{"formula": "the aqueous oxidation of the In-Sb bond of InCl2(H2O)-SbH2 (a cluster model of InSb) by Br2", "case": "3 further explicit waters, etchant at 1 mol/L, one-step oxidation", "xc": "PBE0-D3(BJ)/SMD//B3LYP-D4", "remark": "this method missed its lab check; the change with temperature is unreliable; rough, as its top isn't a saddle; B3LYP-D4 and ωB97M-V disagree, so the saddle may be misplaced; the metal has fewer neighbors than in many solids, so may react far more easily than its film; the metal may hold too few waters; ωB97M-V's barriers on metals are below measured ones", "log10 of the Eyring rate per bond in s⁻¹ (80 °C, 1 mol/L of etchant)": 8.8}
{"formula": "amorphous mixed oxide of indium, gallium and zinc in the atomic proportions 2:1:1", "case": "In atom (neighbours O at 2.10, 2.11, 2.16, 2.24, 2.24 and 2.42 Å; nearest metal Zn at 3.26 Å), defect-free, quenched sample 6", "xc": "LAK ΔSCF on r²SCAN geometries", "remark": "not checked against measurements; a learned potential made the glass", "core-level In 3d binding-energy shift (relative to its element's mean in the defect-free film) [eV]": -0.35}
{"formula": "β-Si3N4(0001) with 6.0 NH2 and 6.0 NH per nm²", "case": "band of the C-H stretch of CH2 bonded to C and N (the lower in wavenumber of 2 such; 4 modes per cell) at the reacting site after the step N-H* + Hf(NEtMe)4 → N-Hf(NEtMe)3* + HNEtMe, 1.5 nm² cell", "xc": "DFT (PBEsol)", "remark": "not checked against measurements; the product may have lower forms", "infrared intensity (per cell, field normal to the surface) [km/mol]": 22}
{"formula": "amorphous In-Ga-Zn oxide (In:Ga:Zn = 5:1:6)", "case": "Zn atom (bonded to 4 O; 1.90 Å from the defect) at an O vacancy holding one H (charge -1; as H on metal; the missing O was bonded to 1 In, 1 Ga and 2 Zn; nearest metals Zn at 1.9 Å, Ga at 1.9 Å, In at 2.2 Å, Zn at 2.3 Å and Zn at 3.4 Å)", "xc": "r2SCAN meta-GGA", "remark": "not checked against measurements; a learned potential made the glass; it may ionize in a larger cell; metals trap two of the electrons, and in HSE06 such forms are almost never as stable as charge +1; without the cell's charged background, about 0.2 eV higher per unit of positive charge; with the core hole its sign may differ", "initial-state Zn 1s binding-energy shift (relative to its element's mean in the defect-free film) [eV]": 0.26, "initial-state Zn 1s binding-energy shift (relative to the same atom without the defect) [eV]": 0.22}
{"formula": "diamond-cubic Ge", "case": "substitutional In dopant complexed with H at an interstitial site, at the measured lattice, charge 0, Cs symmetry, local vibrational mode: the 2nd highest of 3", "xc": "r2SCAN meta-GGA", "remark": "the cell may be too small", "harmonic wavenumber [cm-1]": 690, "harmonic wavenumber (64-site cell, one k-point) [cm-1]": 698, "harmonic wavenumber (D in place of the defect's H) [cm-1]": 502}
{"formula": "4H-CSi", "sg": "P63mc", "case": "P replacing Si complexed with the Si vacancy, 4H polytype, charge 0, spin 3/2, on the hexagonal site of Si and the quasi-cubic site of Si, about Cs symmetry, nucleus: P with 4 C at 1.75 to 1.84 Å, part of the defect, 4.91 Å from the atom with the most spin", "xc": "PBEsol on HSE06 geometries", "net spin on the atom (in its Voronoi cell) [electrons]": 0.016}
{"formula": "bare rutile TiO2(110)", "case": "ordered monolayer of the thiol C4H10S (R-SH → RS* + H*, R = butyl, H* on a surface anion)", "xc": "r²SCAN+rVV10 on rev-vdW-DF2 geometries", "remark": "this kind of calculation missed its lab check; sensitive to the slab's thickness; at one density or more, not every molecule is bonded to the surface; at one density or more, protons moved, so the layer isn't quite the equation's product", "packing density with the lowest energy per molecule (out of 2.61, 3.49 and 5.23) [molecules/nm²]": 3.49}
{"formula": "cubic Ta", "sg": "Im-3m", "case": "substitutional Mo dopant", "xc": "optB86b-vdW on r²SCAN geometries", "remark": "not checked against measurements", "solution energy (against bulk Mo) [eV]": -0.33}
{"formula": "orthorhombic-phase (100) Hf0.5Zr0.5O2 on top of a-SiO2", "case": "Si atom (bonded to 3 O at 1.64 to 1.65 Å and 1 Si at 2.41 Å; 1.4 Å from the defect's centre; 0.8 Å into the amorphous SiO2 from the interface) at an O vacancy (charge 0; 2.1 Å into the amorphous SiO2 from the interface) in a stack", "xc": "HSE06 ΔSCF", "remark": "atoms' shifts narrowly missed their lab check; one small model of the interface; the alloy is an ordered stand-in; the frozen core made Si's shifts 12% too large in test molecules", "core-level Si 2p binding-energy shift (relative to the same atom without the defect) [eV]": -0.49}
{"formula": "p(2×1)-O/Mo(110) (0.5 ML, threefold hollow)", "case": "N atom (in C9H17HfN2; bonded to 2 C and Hf, and to Mo of the surface) of reacted HfCp(NMe2)3 (split into C9H17HfN2 (on Mo and O) and C2H6N (on Mo)), coverage 0.89 per nm²", "xc": "RPBE ΔSCF on r²SCAN+rVV10 geometries", "remark": "its lab check passed, but had no case like this; other products may be lower", "core-level N 1s binding energy (from the Fermi level, calibrated to one measured line) [eV]": 398.22}
{"formula": "the reaction Ru(C2H5)Cp(CO)2* → Ru(C2H5)Cp(CO)* + CO* on Ru(0001) precovered with 3.8 NH per nm²", "case": "1.59 nm² cell", "xc": "RPBE//rev-vdW-DF2", "remark": "the reactant is unbound in this method, so this means little", "activation barrier from the adsorbed reactant [eV]": 0.32}
{"formula": "clean C54-TiSi2(001)", "case": "dicarbonyl(methylcyclopentadienyl)(nitrosyl)molybdenum adsorbed, 1.57 nm² cell, gas at 10 Pa", "xc": "transition-state theory on optB88-vdW//r²SCAN+rVV10", "remark": "not checked against measurements; the adsorbed molecule has a nearly broken bond; the slab has a lower form", "log10 of the equilibrium fractional coverage by the intact molecule, ignoring reactions (250 °C)": 0.0}
{"formula": "Cu", "sg": "Fm-3m", "case": "solute Sn on the (100) surface, unreconstructed, with the step along [011], on the vicinal (9 -1 1) surface with terraces 11.4 Å wide, one Sn per 7.6 Å of step, with Sn in place of a step-edge Cu atom", "xc": "DFT (PBEsol)", "remark": "converged only to about 0.04 eV", "change in the work function from the clean surface's [eV]": 0.01}
{"formula": "the gas-phase protolysis GeCl4 + HI → GeCl3I + HCl", "xc": "PBE0-D3(BJ)//ωB97X-D3(BJ)", "reaction enthalpy at 298 K [kJ/mol]": -11.2}
{"formula": "gaseous Se(OH)", "case": "name: hydroxoselenium", "xc": "ωB97M-V//ωB97X-D3(BJ)", "Se 4p share of the extra electron's orbital in the relaxed anion [%]": 87, "O 2p share of the extra electron's orbital in the relaxed anion [%]": 11, "root-mean-square radius of the extra electron's orbital in the relaxed anion [Å]": 1.6}
{"formula": "monoclinic HfO2", "sg": "P21/c", "case": "S on O's site, on the O site with 3 Hf neighbours at a mean 2.08 Å, net spin 0 μB at charge +6 and 1 μB at charge +5, in a metastable form at charge +6", "xc": "HSE06 hybrid DFT", "remark": "it has rearranged away from the named sites; the same atoms are lower as another defect; one charge is never the lowest (negative U); an unsure charge correction", "mass-weighted displacement ΔQ between the charge states (+6/+5) [amu^½ Å]": 5.79, "largest displacement of an atom between the charge states (+6/+5) [Å]": 0.78}
{"formula": "(31-41) twin–matrix interface in WC-type WC", "xc": "r2SCAN meta-GGA", "remark": "not checked against measurements", "work of separation [J/m²]": 4.74}
{"formula": "(100)-oriented HfF4 surface", "case": "ligand transfer F* + TiCl4 → Cl* + TiFCl3, which hands Cl to a top Hf atom (originally bonded to 6 F), 1.52 nm² cell", "xc": "transition-state theory on RPBE//r²SCAN+rVV10", "remark": "r2SCAN+rVV10 missed its lab check on barriers; a higher saddle may lie on the way; a lower path may exist; the products lie above the transition state; the saddle may be that of another motion", "log10 of the rate of crossing the barrier in s⁻¹ (from the gas at 1 Torr, per free site, 150 °C)": -12.3, "log10 of the rate of crossing the barrier in s⁻¹ (from the gas at 1 Torr, per free site, 250 °C)": -10.0, "log10 of the rate of crossing the barrier in s⁻¹ (from the gas at 1 Torr, per free site, 350 °C)": -8.3}
{"formula": "alpha-Al2O3", "sg": "R-3c", "case": "C replacing Al complexed with Ga replacing Al, charge +1, atom: Ga with 6 O at 1.81 to 2.35 Å, part of the defect", "xc": "r2SCAN meta-GGA", "Bader charge of Ga (ground state) [e]": 1.98}
{"formula": "alpha-quartz SiO2", "sg": "P3221", "case": "B on Si's site next to Mg on Si's site, charge -2, spin 1/2, about C1 symmetry, nucleus: Si with 4 O at 1.59 to 1.62 Å, 3.48 Å from the atom with the most spin", "xc": "DD-PBE0 on HSE06 geometries", "remark": "the isotropic part lacks core polarization", "isotropic ²⁹Si hyperfine coupling a [MHz]": 0.95, "axial ²⁹Si hyperfine coupling b (A∥ = a + 2b) [MHz]": -0.41}
{"formula": "the reaction W((CH3)3CN)(N(CH3)2)2* → W((CH3)3CN)(N(CH3)2)* + N(CH3)2* on W(110)", "xc": "optB88-vdW//rev-vdW-DF2", "remark": "this method puts whole depositions too far uphill", "reaction energy (each species adsorbed separately) [eV]": -0.50}
{"formula": "amorphous InGaZnO4 (cooled at 270 K/ps)", "case": "Zn atom (bonded to 3 O and 1 H; to 4 O without the defect; 1.66 Å from the defect) at an O vacancy holding one H (charge -1; as H on metal; the missing O was bonded to 1 In and 3 Zn; nearest metals In at 1.6 Å, In at 1.8 Å, Zn at 2.0 Å, Zn at 3.6 Å and In at 3.9 Å)", "xc": "r2SCAN meta-GGA", "remark": "not checked against measurements; a learned potential made the glass; metals trap two of the electrons, and in HSE06 such forms are almost never as stable as charge +1; includes a lasting rearrangement of the glass; without the cell's charged background, about 0.2 eV higher per unit of positive charge; with the core hole its sign may differ", "initial-state Zn 1s binding-energy shift (relative to its element's mean in the defect-free film) [eV]": 0.62, "initial-state Zn 1s binding-energy shift (relative to the same atom without the defect) [eV]": 0.40}
{"formula": "gaseous ZrCp", "case": "name: (cyclopentadienyl)zirconium", "xc": "PBE0-D3(BJ)//ωB97X-D3(BJ)", "remark": "not checked against measurements", "anion vertical detachment energy [eV]": 0.61}
{"formula": "OSG network (SiCOH) of composition Si32C16O48H32 whose bridging units are 25% CH2", "case": "one CO2 molecule, at one cell's lowest site, centred 2.76 Å from the nearest atom of the undisturbed glass, closest contact O to H 2.62 Å", "xc": "r²SCAN+rVV10", "remark": "not checked against measurements; the glass is a bond-switching model", "solution energy (from the free gas, negative if bound) [eV]": -0.48, "zero-point correction to the solution energy [eV]": 0.02}